Simulation summary

Formula	Symmetry	Functional	Remark	net magnetic moment μ [Bohr magnetons per atom]
ErHfZnSi2	Pmm2	DFT-r2SCAN	4f moments left out	0.00
ZnBaSbTe4	P21/m, no. 11	DFT-r2SCAN	-	0.00
Mn3CaGe	Pm, no. 6	DFT-r2SCAN	-	0.00
Sc2Mn2S5	P2/m, no. 10	DFT-r2SCAN	-	0.00
Ga2Ge7	P-43m, no. 215	DFT-r2SCAN	-	0.00
CrNdS3	Pnma, no. 62	DFT-r2SCAN	4f moments left out	0.00
Sr3As4O12Cl2	P-3, no. 147	r2SCAN+rVV10	-	0.00
Cu4KAsTe	R3m, no. 160	HSE06+D3	-	0.00
PaMn2GaSn	I4mm	DFT-r2SCAN	-	0.19
Sc2FeCuO5	P63/mmc, no. 194	r2SCAN+U	-	0.00
Zn3CoO4	P3m1	r2SCANh	-	0.00
Rh3F4	P1	DFT-r2SCAN	the magnetic order is undecided	0.03
Hf3BN5	P4/ncc, no. 130	DFT-r2SCAN	-	0.00
rock-salt LaN	-	DFT-r2SCAN	-	0.00
Ca2RuO3(OH)3	R3	r2SCAN+rVV10	-	0.00
Mg3YAsP2	Pnma, no. 62	r2SCAN+rVV10	-	0.00
Mo9Ge	P21/c, no. 14	DFT-r2SCAN	-	0.00
Ta3Sr8NaO15	P63/m, no. 176	DFT-r2SCAN	the magnetic order is undecided	0.07
MnLiK2H6	Fm-3m, no. 225	DFT-r2SCAN	-	0.40
Sn2Bi2O5	P-4m2, no. 115	r2SCAN+rVV10	-	0.00
Al2TeS5	P3m1, no. 156	r2SCAN+rVV10	-	0.00
Pd6Fe2B	Fm-3m, no. 225	DFT-r2SCAN	-	0.00
NbBiSrO5	P-1, no. 2	DFT-r2SCAN	-	0.00
Mg2Ga2O5	C2/m	DFT-r2SCAN	-	0.00